Calculated properties

- BiCdO₂Cl [P2₁/m]: r2SCAN+rVV10 net magnetization 0.0 μ_B/atom
- Ta-Ni-Pt compound TaNiPt₂ [Pmmn]: r2SCAN net magnetization 0.0 μ_B/atom
- holmium lutetium ruthenium silicide (Ho₂LuRu₂Si₃) [Cmcm]: r2SCAN (remark: 4f moments left out) net magnetization 0.0 μ_B/atom
- Cu₂NS₄ [C2/m]: r2SCAN+rVV10 mass per unit volume 3.72 g cm⁻³, energy above the convex hull of competing phases 68 meV per atom, atomisation energy per atom 3.75 eV atom⁻¹, Fermi-level density of states 0.33 per eV per atom
- tantalum molybdenum gallium boride (TaMo₂Ga₂B₄) [Pmma]: r2SCAN net magnetization 0.0 μ_B/atom
- (100)-oriented LiCu₃AlSbO₆ surface [C2]: r2SCAN ionization energy 4.9 eV
- zinc molybdenum oxide (ZnMo₂O₄) [Fd3̄m]: r2SCAN+U net magnetization 0.0 μ_B/atom
- beta-antimony tribromide: r2SCAN+rVV10 shear modulus G 6 GPa, modulus of elasticity 15 GPa
- Ba₄SiTeSe [I2₁2₁2₁]: r2SCAN+rVV10 compression modulus 30 GPa
- cesium lanthanum neodymium selenide (Cs₂LaNdSe₄) [P2/m], (001) facet: r2SCAN+rVV10 surface energy γ 0.5 J/m2
- bismuth nickel manganese oxide (Bi₂NiMn₂O₈) [C2/m], (100) facet: r2SCAN+U+rVV10 ionization energy 4.5 eV
- (101̄1)-oriented dimolybdenum nitride surface [P6₃/mmc]: r2SCAN electron work function 4.5 eV; vs experiment: Mo2N (phase not stated): work function = 5.33 eV
- Lu-Mn-Co compound LuMn₂₆Co₂₇ [Pm3̄m]: PBEsol calculated bandgap energy 0.0 eV
- CaNiH3 [Pm-3m]: r2SCAN mass per unit volume 3.94 g cm⁻³, energy above the convex hull of competing phases -22 meV per atom, atomisation energy per atom 3.27 eV atom⁻¹, Fermi-level density of states 0.16 per eV per atom
- yttrium copper iodide (YCuI₄) [P4/nbm]: DD-r2SCANH with spin-orbit coupling DD-r2SCANH minimum direct gap minus fundamental gap 0.00 eV
- Ga₅Al₄SbAs₈ [Imm2]: HSE06 calculated bandgap energy 1.2 eV
- X1-lanthanum oxyorthosilicate: r2SCAN Wulff shape elongation 1.1, Wulff shape flatness 1.16, percentage area of the main crystallographic form in the equilibrium habit 28 %, weighted surface energy γ̄ (Wulff shape) 0.88 J/m2, formation energy of a 5 nm nanoparticle -3.491 eV atom⁻¹, equilibrium morphology sphericity 0.86
- zirconium(IV) nitride [I4₁32]: r2SCAN calculated bandgap energy 0.6 eV; vs experiment: Zr3N4 (cubic Th3P4 type, I-43d): band gap = 1.6 eV (direct; spectroscopy combined with theory, soft X-ray spectroscopy)
- iridium tin germanide (IrSn₂Ge) [Cmce], (100) facet, slab: large: RPBE CH₃ adsorption energy (RPBE) 0.89 eV
- Nd₄Si₂O₇S₃ [I4₁/amd]: r2SCAN (remark: 4f levels left out) calculated bandgap energy 3.0 eV
- Pt-Zn compound PtZn₃ [Cm], (010) facet: r2SCAN surface energy γ 1.2 J/m2
- Sr6PtTi5O18 [P-3], (10-10) surface, on: cation: r2SCAN adsorption energy E_ads of H₂O on a surface metal or metalloid cation -1.00 eV
- potassium zinc selenide (K₂ZnSe₂) [Ibam]: r2SCAN+rVV10 mass per unit volume 3.49 g cm⁻³, energy above the convex hull of competing phases -46 meV per atom, atomisation energy per atom 3.01 eV atom⁻¹
- lead platinum tin oxide (Pb₄Pt₃Sn₅O₂₄) [P2]: r2SCAN+rVV10 compression modulus 189 GPa